DFT results

the reaction BH3* → BH2* + H* on Mo(110) precovered with 8.0 O per nm², 1.12 nm² cell by optB88-vdW//rev-vdW-DF2 (remark: the same calculation in rev-vdW-DF2 missed its lab check on clean surfaces' barriers; any barrier to entering the layer is left out) → energy of the transition state relative to the gas-phase reactant -1.57 eV
amorphous Al<sub>2</sub>O<sub>3</sub> with 7.2×10¹⁴ OH/cm², reaction O-[C3H9Si]* + MoF6 → O-MoF5* + [C3H9Si]F at a full inhibitor layer of (dimethylamino)trimethylsilane (bound by SiMe3(NMe2) + H* → SiC3H9* + C2H7N; 2.7 per nm²), less one molecule per cell,, supercell area of 1.11 nm² by rev-vdW-DF2//r2SCAN+rVV10 (remark: not checked against measurements; one patch of a glass that a learned potential made; the slab has a lower form) → reaction energy (from the separated reactants to the adsorbed products) -1.33 eV, reaction energy (from the separated reactants to the separated products) -0.99 eV
wurtzite Al<sub>0.75</sub>Sc<sub>0.25</sub>N with silicon substituted on 6.25% of cation sites and a compensating cation-vacancy concentration of 2.08% of cation sites, (0001) film, +3% epitaxial strain, one Al<sub>32</sub>Sc<sub>12</sub>Si<sub>3</sub>N<sub>48</sub> SQS supercell by r2SCAN+rVV10 → density 3.266 g/cm³, effective polar phonon frequency (perpendicular to c) 581 cm-1, effective polar phonon frequency (along c) 453 cm-1
aqueous C6H14NO4⁺, singlet, protonated at alcohol O ×2, amine N and carboxyl O; ligand, in any protonation state: bicinate by B3LYP-D4/C-PCM with 12 explicit outer waters → mean number of hydrogen bonds donated to the outer waters 3.7, mean number of hydrogen bonds accepted from the outer waters 4.3